First-principles data

HSE predicts that the (10-10) surface of CoSnF6 (R-3) (4.5 Å film) has an electron affinity of 6.01 eV.
HSEsol gives the (001) surface of Gd2ZrO5 (Cmcm) (16.3 Å film) a computed band gap of 4.01 eV.
GGA-PBEsol predicts that SrMgAgZn (R3m, No. 160) has a bulk modulus B of 36 GPa.
PET-OMat-S (machine-learned potential) predicts that SrAuIn (Pnma, No. 62) has an E_form of -0.67 eV per atom.